Task: estimate the rev-vdW-DF2 result for HfCp2Cl2 adsorbed on bare TiN(100) (coverage 0.86 per nm², intact) (remark: the program warned about an electronic state).
Answer: minimum Cl-Ti distance between adsorbate Cl and surface Ti 2.70 Å